First-principles data

Q: What does Boltzmann equation in r2SCAN give for HgAg₂SiSe₄ (I4̄2m, no. 121)?
A: The mean phonon Γ/ω at 300 K (r2SCAN BTE) is 12.23 %.

Q: What does r2SCAN give for V2AlB6 (P6/mmm)?
A: The C* is 6, the lightness in CIE L*a*b* colour space is 80, the CIELAB red–green component is -5, the b* (yellowness/blueness) is 3, the minimum principal-axis plasma energy ħω_p,min is 3.91 eV and the solar absorptivity of a planar surface is 41 %.

Task: estimate the r2SCAN+U, with HSE06's ε∞ result for melilite-type V₂CoK₂O₇.
Answer: static dielectric constant ε0 6.5

Task: estimate the isotropic Eliashberg theory in r2SCAN result for Nb₂Ti₂C₃ (C2/m, no. 12).
Answer: Tc from the isotropic Eliashberg equations using r2SCAN with any SOC correction applied 0.0 K

Task: estimate the Boltzmann equation in r2SCAN+U result for CrAlCa₂O₅ (Ima2, no. 46) (remark: without scattering by spins).
Answer: ratio of κph along the most conductive direction to that along the least conductive (300 K, Boltzmann equation, r²SCAN+U) 1.17, κ_lat along the lowest-conductivity axis (T = 300 K, BTE, r²SCAN+U) 4.49 W m⁻¹ K⁻¹ and average lattice thermal conductivity at 300 K (r2SCAN+U) 4.98 W m⁻¹ K⁻¹

Task: estimate the HSE06+D3 result for kesterite-type copper zinc silicon sulfide.
Answer: calculated band-gap energy 3.19 eV
Experimentally, Cu2ZnSiS4 (orthorhombic, wurtzite-derived, Pmn21) has a band gap of 2.94 eV.

Q: What does GW (G0W0 from r2SCAN) give for Al₅Sc₃O₁₂ (Ia3̄d, no. 230)?
A: The calculated band-gap energy is 7.03 eV.

Task: estimate the HSE06+D3 result for Cu2ZnSiTe4 (I-4).
Answer: net magnetization 0.00 μB/atom

Task: estimate the r2SCAN result for the (001) surface of InY₄Li₂Ge₄ (C2/m, no. 12).
Answer: surface energy σ 0.87 J m⁻²

Q: What does r2SCAN, from the elastic constants give for Zn2GeS4 (I-42m)?
A: The compressional wave speed in the polycrystal is 4.77 km s⁻¹, the polycrystalline transverse sound velocity is 2.73 km s⁻¹ and the θD from the elastic constants Cij is 322 K.

Task: estimate the r2SCAN result for Ta₅Ge₃ (I4/mcm, no. 140).
Answer: r2SCAN square-wire resistivity ρ (w = 8 nm, T = 300 K) 47.4 micro-ohm cm

Q: What does Boltzmann equation in the hybrid HSE06 give for samarium(III) telluride (Pnma, no. 62) (remark: k-mesh untested)?
A: The ratio of largest to smallest principal lattice thermal conductivity at 300 K from the phonon Boltzmann equation at the HSE06 level is 1.64, the κL along the lowest-κL direction (HSE06, 300 K) is 1.35 W m⁻¹ K⁻¹ and the average lattice thermal conductivity at 300 K from the Boltzmann transport equation (HSE06) is 1.70 W m⁻¹ K⁻¹.